Calculated properties

GaN (gallium nitride), F atom occupying a N lattice site neighboring a Zn atom occupying a Ga lattice site, charge 0, spin 1/2, about C1 symmetry, nucleus: F with 2 Ga at 1.98 to 1.99 Å and 1 Zn at 2.20 Å, part of the defect, 2.64 Å from the atom with the most spin
functional: DD-PBE0 on HSE06 geometries
remark: this charge is never the stable one
Fermi contact hyperfine constant for ¹⁹F: 1325 MHz
axial component b of the fluorine-19 hyperfine interaction (A∥ = a_iso + 2b): 88.1 MHz
Voronoi spin population of the atom: 0.126 electrons

4H-SiC (P63mc), Al on Si's site next to interstitial F, 4H polytype, charge -1, spin 1/2, on the hexagonal site of Si, about C1 symmetry, nucleus: F with 1 Al at 1.77 Å and 1 Si at 1.83 Å, part of the defect, 2.21 Å from the atom with the most spin
functional: DD-PBE0 on HSE06 geometries
remark: this charge is never the stable one
Fermi contact hyperfine constant for ¹⁹F: 168 MHz
axial component b of the fluorine-19 hyperfine interaction (A∥ = a_iso + 2b): 127 MHz
Voronoi spin population of the atom: 0.065 electrons

monoclinic zirconium dioxide, F atom occupying an O lattice site neighboring a Si atom occupying a Zr lattice site, charge 0, spin 1/2, on the O site with 4 Zr at a mean 2.21 Å, about C1 symmetry, nucleus: F with 3 Zr at 2.21 to 2.33 Å and 1 O at 2.48 Å, part of the defect, 2.76 Å from the atom with the most spin
functional: PBEsol on HSE06 geometries
remark: this charge is never the stable one; in a test radical the isotropic part was over 25% off the all-electron value
Fermi contact hyperfine constant for ¹⁹F: 283 MHz
axial component b of the fluorine-19 hyperfine interaction (A∥ = a_iso + 2b): 29.9 MHz

ZrSiO4 (I41/amd), Al on Si's site next to F on O's site, charge -1, spin 1/2, about Cs symmetry, nucleus: F with 1 Al at 1.74 Å and 2 Zr at 2.25 to 2.36 Å, part of the defect, 2.25 Å from the atom with the most spin
functional: PBEsol on HSE06 geometries
remark: in a test radical the isotropic part was over 25% off the all-electron value
Fermi contact hyperfine constant for ¹⁹F: -13.4 MHz
axial component b of the fluorine-19 hyperfine interaction (A∥ = a_iso + 2b): 12.2 MHz

hexagonal lanthana, F atom occupying an O lattice site neighboring a Ge atom occupying a La lattice site, charge -1, spin 1/2, on the O site with 4 La at a mean 2.39 Å, about C1 symmetry, nucleus: F with 3 La at 2.45 to 2.50 Å and 2 O at 2.79 to 2.80 Å, part of the defect, 3.21 Å from the atom with the most spin
functional: HSE06
remark: this charge is never the stable one; in a test radical the isotropic part was over 25% off the all-electron value
Fermi contact hyperfine constant for ¹⁹F: 14.1 MHz
axial component b of the fluorine-19 hyperfine interaction (A∥ = a_iso + 2b): 3.85 MHz

bixbyite yttria, F atom occupying an O lattice site neighboring a F atom occupying an O lattice site, charge +1, spin 1/2, about C1 symmetry, nucleus: F with 4 Y at 2.28 to 2.49 Å, part of the defect, 2.32 Å from the atom with the most spin
functional: DD-PBE0 on HSE06 geometries
remark: this charge is never the stable one
Fermi contact hyperfine constant for ¹⁹F: 227 MHz
axial component b of the fluorine-19 hyperfine interaction (A∥ = a_iso + 2b): 28.0 MHz
Voronoi spin population of the atom: 0.096 electrons

α-Al2O3 (R-3c), C on O's site next to F on O's site, charge +1, spin 1, about C1 symmetry, nucleus: F with 2 Al at 1.87 to 1.97 Å, part of the defect, 2.74 Å from the atom with the most spin
functional: PBEsol on HSE06 geometries
remark: the ground state is unsure; in a test radical the isotropic part was over 25% off the all-electron value
Fermi contact hyperfine constant for ¹⁹F: 0.04 MHz
axial component b of the fluorine-19 hyperfine interaction (A∥ = a_iso + 2b): 5.28 MHz

HfZrO4 (Pc), F on O's site next to W on Hf's site, polar orthorhombic phase, Hf and Zr in alternate (001) planes, charge -1, spin 1, on the O site with 2 Hf and 1 Zr at a mean 2.11 Å, about C1 symmetry, nucleus: F with 1 Zr at 2.29 Å, 1 Hf at 2.30 Å, 1 W at 2.32 Å and 2 O at 2.52 to 2.58 Å, part of the defect, 2.32 Å from the atom with the most spin
functional: HSE06
remark: in a test radical the isotropic part was over 25% off the all-electron value
Fermi contact hyperfine constant for ¹⁹F: 38.7 MHz
axial component b of the fluorine-19 hyperfine interaction (A∥ = a_iso + 2b): 7.25 MHz

monoclinic hafnia, F atom occupying an O lattice site neighboring a Ti atom occupying a Hf lattice site, charge -1, spin 1, on the O site with 3 Hf at a mean 2.08 Å, about C1 symmetry, nucleus: F with 2 Hf at 2.10 to 2.22 Å and 1 Ti at 2.22 Å, part of the defect, 2.22 Å from the atom with the most spin
functional: HSE06
remark: in a test radical the isotropic part was over 25% off the all-electron value
Fermi contact hyperfine constant for ¹⁹F: -0.37 MHz
axial component b of the fluorine-19 hyperfine interaction (A∥ = a_iso + 2b): 5.33 MHz

α-quartz germania (#152), F atom occupying an O lattice site neighboring H in an interstitial position, charge +1, spin 1/2, about C1 symmetry, nucleus: F with 1 Ge at 1.72 Å, part of the defect, 3.08 Å from the atom with the most spin
functional: DD-PBE0 on HSE06 geometries
remark: this charge is never the stable one
Fermi contact hyperfine constant for ¹⁹F: 4.61 MHz
axial component b of the fluorine-19 hyperfine interaction (A∥ = a_iso + 2b): 1.30 MHz
Voronoi spin population of the atom: 0.000 electrons